| compound | symmetry | case | method | remark | result |
|---|---|---|---|---|---|
| beta-SiC | - | Y at the Si position, q = -1, defect density 1×10²⁰ cm⁻³, without phonon-carrier scattering | r2SCAN + T-matrix and Boltzmann transport | this method missed its lab check on dopants that give free carriers; the defect's scattering is probably a little low | mean phonon-defect scattering rate τ⁻¹ at a frequency of 2 THz 1.2 ns⁻¹; mean phonon-defect scattering rate τ⁻¹ at a frequency of 3 THz 16 ns⁻¹; mean phonon-defect scattering rate τ⁻¹ at a frequency of 4 THz 540 ns⁻¹; mean phonon-defect scattering rate τ⁻¹ at a frequency of 6 THz 110 ns⁻¹; mean phonon-defect scattering rate τ⁻¹ at a frequency of 8 THz 100 ns⁻¹; mean phonon-defect scattering rate τ⁻¹ at a frequency of 12 THz 68 ns⁻¹ |
| wurtzite ZnO | P63mc | interstitial F, charge -1, no free-carrier scattering, 1e20 defects/cm³ | r2SCAN + T-matrix and Boltzmann transport | this method missed its lab check on dopants that give free carriers; the defect's scattering is probably a little low | mean phonon-defect scattering rate τ⁻¹ at a frequency of 1.5 THz 2.4 ns⁻¹; mean phonon-defect scattering rate τ⁻¹ at a frequency of 2 THz 7.1 ns⁻¹; mean phonon-defect scattering rate τ⁻¹ at a frequency of 3 THz 43 ns⁻¹; mean phonon-defect scattering rate τ⁻¹ at a frequency of 4 THz 58 ns⁻¹ |
| BN | F-43m | Y on B's site, neutral, 1e20 defects/cm³ | HSE06 (partly with r2SCAN force constants) + T-matrix and Boltzmann transport | the same calculation in r2SCAN missed its lab check; from a small supercell, whose images affect the defect strongly | mean phonon-defect scattering rate τ⁻¹ at a frequency of 3 THz 8.9 ns⁻¹; mean phonon-defect scattering rate τ⁻¹ at a frequency of 4 THz 370 ns⁻¹; mean phonon-defect scattering rate τ⁻¹ at a frequency of 6 THz 100 ns⁻¹; mean phonon-defect scattering rate τ⁻¹ at a frequency of 8 THz 67 ns⁻¹; mean phonon-defect scattering rate τ⁻¹ at a frequency of 12 THz 110 ns⁻¹; mean phonon-defect scattering rate τ⁻¹ at a frequency of 16 THz 130 ns⁻¹ |
| cubic InP | No. 216 | Na at the In position, q = -2, defect density 1×10²⁰ cm⁻³, without phonon-carrier scattering | r2SCAN + T-matrix and Boltzmann transport | this method missed its lab check on dopants that give free carriers; the defect's scattering is probably a little low | mean phonon-defect scattering rate τ⁻¹ at a frequency of 0.5 THz 0.20 ns⁻¹; mean phonon-defect scattering rate τ⁻¹ at a frequency of 1 THz 5.0 ns⁻¹; mean phonon-defect scattering rate τ⁻¹ at a frequency of 1.5 THz 66 ns⁻¹; mean phonon-defect scattering rate τ⁻¹ at a frequency of 2 THz 66 ns⁻¹; mean phonon-defect scattering rate τ⁻¹ at a frequency of 3 THz 42 ns⁻¹ |
| zinc-blende GaAs | No. 216 | F at the As position, charge state +2, off-center F, free-carrier scattering neglected, defect concentration 1×10²⁰ cm⁻³ | PBEsol (partly with r2SCAN force constants) + T-matrix and Boltzmann transport | the same calculation in r2SCAN missed its lab check on dopants that give free carriers; the defect's scattering is probably a little low | mean phonon-defect scattering rate τ⁻¹ at a frequency of 0.5 THz 0.26 ns⁻¹; mean phonon-defect scattering rate τ⁻¹ at a frequency of 1 THz 6.2 ns⁻¹; mean phonon-defect scattering rate τ⁻¹ at a frequency of 1.5 THz 56 ns⁻¹; mean phonon-defect scattering rate τ⁻¹ at a frequency of 2 THz 79 ns⁻¹; mean phonon-defect scattering rate τ⁻¹ at a frequency of 3 THz 81 ns⁻¹; mean phonon-defect scattering rate τ⁻¹ at a frequency of 4 THz 72 ns⁻¹ |
| ZB InAs | - | C at the As position, q = -1, defect density 1×10²⁰ cm⁻³, without phonon-carrier scattering | r2SCAN + T-matrix and Boltzmann transport | this method missed its lab check on dopants that give free carriers; the defect's scattering is probably a little low; the host's gap nearly or wholly closes in this functional | mean phonon-defect scattering rate τ⁻¹ at a frequency of 0.5 THz 0.042 ns⁻¹; mean phonon-defect scattering rate τ⁻¹ at a frequency of 1 THz 1.5 ns⁻¹; mean phonon-defect scattering rate τ⁻¹ at a frequency of 1.5 THz 23 ns⁻¹; mean phonon-defect scattering rate τ⁻¹ at a frequency of 2 THz 72 ns⁻¹ |
| beta-Ga2O3 | No. 12 | vacancy on O's site, 4-fold coordinated O site, defect charge +2, 1e20 defects per cm³, scattering by free carriers not included | PBEsol (partly with r2SCAN force constants) + T-matrix and Boltzmann transport | the same calculation in r2SCAN missed its lab check on dopants that give free carriers; the defect's scattering is probably a little low; the longest shear waves are probably too slow; a lower structure may have been missed; this charge state may not be the stable one | mean phonon-defect scattering rate τ⁻¹ at a frequency of 1 THz 0.73 ns⁻¹ |
| wurtzite AlN | P63mc | interstitial Mg, charge +2, no free-carrier scattering, 1e20 defects/cm³ | PBEsol (partly with r2SCAN force constants) + T-matrix and Boltzmann transport | the same calculation in r2SCAN missed its lab check on dopants that give free carriers; the defect's scattering is probably a little low | mean phonon-defect scattering rate τ⁻¹ at a frequency of 2 THz 0.40 ns⁻¹; mean phonon-defect scattering rate τ⁻¹ at a frequency of 3 THz 2.4 ns⁻¹; mean phonon-defect scattering rate τ⁻¹ at a frequency of 4 THz 9.2 ns⁻¹; mean phonon-defect scattering rate τ⁻¹ at a frequency of 6 THz 130 ns⁻¹; mean phonon-defect scattering rate τ⁻¹ at a frequency of 8 THz 160 ns⁻¹; mean phonon-defect scattering rate τ⁻¹ at a frequency of 12 THz 200 ns⁻¹ |